Computed values

When CdI2-type cobalt(IV) oxide is calculated with LDA, the density of states within about 0.4 eV of the Fermi energy is 0.888 states/eV per atom, the spin polarisation near the Fermi level is -33.26 % and the largest on-site spin moment is 0.526 μB. We ran PBEsol on the (001) face of FeB-type manganese monoboride (Pnma, no. 62) (4.1 Å thick film) (remark: doubtful) and found that its mean NN distance is 1.871 angstrom, its vertical distance between the film's topmost and bottommost nuclei is 2.939 angstrom and its shortest interatomic distance is 1.660 angstrom. We ran r2SCAN+rVV10 on a sheet of Tl2Ti2AsPSe10 (Cm) (2 layers) and found that its ionization potential (IP) is 5.90 eV. We ran PBEsol on V substituting for Sn (site 1 of 2) in Sn3GeO8 (C2/m) (1 in 12) and found that its substitution energy E_sub is -1.75 eV.